Nb$_{12}$MoW$_{3}$ (#139) (+0.5% equibiaxial strain in (001)) was studied in r²SCAN, where its lattice constant a equals 9.276 Å, its c lattice constant equals 6.471 Å, its density equals 10.51 g/cc, its average distance from each atom to its closest neighbor equals 2.824 Å, its shortest Mo nearest-neighbour distance equals 2.823 Å and its first-shell Mo bond distance (max.) equals 2.823 Å.
Pd4Cu3Ge (I4/mmm) (+1.2% biaxial strain in the (001) plane) was studied in r²SCAN, where its lattice constant a equals 4.375 Å, its c lattice constant equals 11.41 Å, its density equals 10.48 g/cc, its average distance from each atom to its closest neighbor equals 2.600 Å, its shortest Ge nearest-neighbour distance equals 2.604 Å and its first-shell Ge bond distance (max.) equals 3.094 Å.
Within GGA-PBEsol, Hf$_{2}$FeIr (#123) is found to have a lattice constant a of 4.478 Å, a c lattice constant of 3.216 Å, a density of 15.58 g/cc and an average distance from each atom to its closest neighbor of 2.757 Å.
Within HSE06+D3, C$_{12}$H$_{12}$N$_{2}$Se$_{2}$ (#2) (pressure: 3 GPa) is found to have a lattice constant a of 6.408 Å, a lattice parameter b of 6.974 Å, a c lattice constant of 7.126 Å, a density of 2.197 g/cc and an average distance from each atom to its closest neighbor of 1.197 Å.
Within HSE, TlI-type SnS is found to have a lattice constant a of 4.081 Å, a lattice parameter b of 11.74 Å, a c lattice constant of 4.085 Å, a density of 5.116 g/cc, an average distance from each atom to its closest neighbor of 2.560 Å and a shortest Sn nearest-neighbour distance of 2.560 Å. Measurements on SnS (herzenbergite, Pnma) find a density of 5.2 g/cm³ (from X-ray cell).
Ru$_{3}$Ir$_{2}$Ni$_{2}$ (#166) was studied in r²SCAN, where its lattice constant a equals 2.662 Å, its c lattice constant equals 44.56 Å, its density equals 14.66 g/cc, its average distance from each atom to its closest neighbor equals 2.591 Å, its shortest Ni nearest-neighbour distance equals 2.579 Å and its first-shell Ni bond distance (max.) equals 2.662 Å.
Within r²SCAN, Cd$_{2}$Ge$_{2}$PBi$_{2}$As (#1) is found to have a lattice constant a of 6.010 Å, a lattice parameter b of 6.340 Å, a c lattice constant of 7.431 Å, a density of 6.444 g/cc and an average distance from each atom to its closest neighbor of 2.537 Å.
Cu$_{2}$ZnSiS$_{2}$Se$_{2}$ (#42) (pressure: 8 GPa) was studied in r²SCAN, where its lattice constant a equals 7.316 Å, its lattice parameter b equals 7.466 Å, its c lattice constant equals 10.49 Å, its density equals 5.132 g/cc and its average distance from each atom to its closest neighbor equals 2.197 Å.
Within HSE, LuVNO (#123) is found to have a lattice constant a of 3.254 Å, a c lattice constant of 4.481 Å, a density of 8.959 g/cc and an average distance from each atom to its closest neighbor of 2.240 Å.
Within r²SCAN, Sb$_{4}$SeTe$_{5}$ (#44) (pressure: 3 GPa) is found to have a lattice constant a of 4.194 Å, a lattice parameter b of 6.137 Å, a c lattice constant of 22.71 Å, a density of 6.841 g/cc, an average distance from each atom to its closest neighbor of 2.998 Å and a shortest Se nearest-neighbour distance of 2.914 Å.
In$_{5}$AlP$_{3}$Sb$_{3}$ (#38) (uniaxial strain ∥ [010]: +1.6%) was studied in r²SCAN, where its lattice constant a equals 17.94 Å, its lattice parameter b equals 5.730 Å, its c lattice constant equals 5.713 Å, its density equals 5.991 g/cc, its average distance from each atom to its closest neighbor equals 2.710 Å and its shortest P nearest-neighbour distance equals 2.564 Å.
An ultrathin sheet of SnGeBi$_{4}$Se$_{8}$ was studied in r²SCAN+D3(BJ), where its lattice constant a equals 4.083 Å, its lattice parameter b equals 7.073 Å, its average distance from each atom to its closest neighbor equals 2.817 Å, its thickness d from the bottommost to the topmost atom equals 10.88 Å, its shortest Bi nearest-neighbour distance equals 2.835 Å and its first-shell Bi bond distance (max.) equals 3.077 Å.